When a Si dangling bond (backed by two Si and one Ge) with P in place of the Si near the interface of SiO2 on Si0.5Ge0.5(001) strained to Si (within Si0.5Ge0.5, 0.8 Å from interface no. 2) is calculated with DFT-r2SCAN (remark: one site in one model; shallow levels aren't counted), the stable charge across the gap of Si0.5Ge0.5 is 0.00 e.